Calculations on the reaction Rh(acac)(cod)* → Rh(CH3C(O)CHC(CH2)O)(cod)* + H* on Rh(111) precovered with 5.1 H per nm² (1.57 nm² cell, acac: acetylacetonate, cod: 1,5-cyclooctadiene) with r2SCAN+rVV10//rev-vdW-DF2 (remark: the same calculation in rev-vdW-DF2 missed its lab check on clean surfaces' barriers; the slab's lower magnetic state isn't used) yield an activation barrier from the adsorbed reactant of 0.40 eV and an energy of the transition state less that on the clean surface, both relative to the gas of 0.09 eV.